Calculations on Pt2Na3KH4 (space group P-4m2, tetragonal) with PBEsol (remark: doubtful) yield a mean clamped-ion dielectric constant of 4.522 and a long-wavelength index of refraction (isotropic average) of 2.127.
With SevenNet-0 (machine-learned potential), we obtain for Cd3BeSeTe3 (space group R3m, rhombohedral) (remark: without LO-TO splitting) an ω_max(Γ) of 451 cm^-1.